Computed values

## Ga2Al10As3P5Sb4 (No. 8)
HSE06 hybrid DFT results
remark: doubtful: it includes the strain energy of another functional's geometry
energy of mixing from GaAl5As4Sb2 and GaAl5P4Sb2 in the P3m1 structure: 4.494 meV/atom

## Ga2Al10AsP7Sb4 (No. 8)
HSE06 hybrid DFT results
remark: doubtful: it includes the strain energy of another functional's geometry
energy of mixing from GaAl5As4Sb2 and GaAl5P4Sb2 in the P3m1 structure: 2.589 meV/atom